DFT results

| Crystal | Symmetry | Method | Result |
|---|---|---|---|
| NiRuSi2 | P4mm, tetragonal | BLYP | density of states within about 0.2 eV of the Fermi level 0.496 states/eV per atom; mean Fermi velocity 2.486 10⁵ m/s |
| AlPtFeMn | F-43m, cubic | r2SCAN | energy of formation -0.48 eV/atom |
| AlPtCoTi | F222, orthorhombic | HSE06 | computed band gap 0.00 eV |
| Mg2KCsSb2 | P4mm, tetragonal | PET-OMat-S+D3(BJ) (machine-learned potential) | shear modulus (Hill average) 12.01 GPa; Young's modulus (Hill average) 30.34 GPa; elastic constant C11 50.56 GPa; elastic constant C12 8.67 GPa; elastic constant C13 13.25 GPa; elastic constant C33 27.01 GPa |